V2Ir3Mg (P4/mmm) / r2SCAN meta-GGA / ΔE$_{f}$ -0.53 eV/atom
CuZn$_{2}$Al (Pmm2, orthorhombic) / PET-OMAD-S (machine-learned potential) / ΔE$_{f}$ -0.07 eV/atom
SrH$_{4}$O$_{2}$Cl$_{2}$ (C2/m, monoclinic) / HSE06 hybrid DFT (remark: doubtful: it relaxed to a cell whose proportions differ from the given one's by over 8%) / ΔE$_{f}$ -1.60 eV/atom; vs experiment: SrH4O2Cl2 (C2/c): formation enthalpy = -1436 kJ/mol, or -1.654 eV/atom (single crystal)
La$_{2}$CuGe (Fm$\bar{3}$m, cubic) / DFT-LDA / ΔE$_{f}$ -0.44 eV/atom
HfTa$_{2}$Nb$_{3}$C$_{6}$ (P4mm, tetragonal) / HSE06 hybrid DFT (remark: doubtful: it includes the strain energy of another functional's geometry) / ΔE$_{f}$ -0.77 eV/atom
WPt2 (Cmcm) / MS2 (remark: doubtful: it includes the strain energy of another functional's geometry) / ΔE$_{f}$ -0.35 eV/atom
TiZrCGe (P$\bar{6}$m2, hexagonal) / HSE06 hybrid DFT / ΔE$_{f}$ -0.90 eV/atom
Ru$_{3}$Sb$_{2}$ (P$\bar{3}$m1, trigonal) / MS0 / ΔE$_{f}$ 0.10 eV/atom
BeMg3S4 (I-42m) / vdW-DF3-opt1 (remark: doubtful: it includes the strain energy of another functional's geometry) / ΔE$_{f}$ -1.46 eV/atom
HfSe$_{2}$Br$_{2}$ (C2/m, monoclinic) / rVV10 / ΔE$_{f}$ -1.20 eV/atom
PdIn$_{2}$ (P4/mmm, tetragonal) / r2SCAN meta-GGA / ΔE$_{f}$ -0.42 eV/atom
Ta$_{2}$Hf$_{2}$MoP$_{5}$ (P$\bar{6}$m2, hexagonal) / PET-OMat-S (machine-learned potential) / ΔE$_{f}$ -0.93 eV/atom